orthorhombic CuLaNiY(110) surface (Amm2, no. 38), 8.5 Å thin film
functional: r2SCAN-L
remark: doubtful: it includes the strain energy of another functional's geometry
surface formation energy: 0.96 J m⁻²

triclinic HfO₁₂Y₄Zr₂ (P1̄, no. 2)
functional: r²SCAN
calculated band-gap energy: 4.85 eV

tetragonal Ru₄Ta₅W(110) surface (P4/mmm, no. 123), 6.8 Å thin film
functional: HSE06
work function Φ: 4.74 eV

Mn2GeI6 (P-31m), neutral Cu interstitial, 27-atom cell
functional: mTASK
remark: not the ground state
net spin magnetization integrated over the cell: 29 μ_B
largest atomic spin magnetic moment: 4.649 μ_B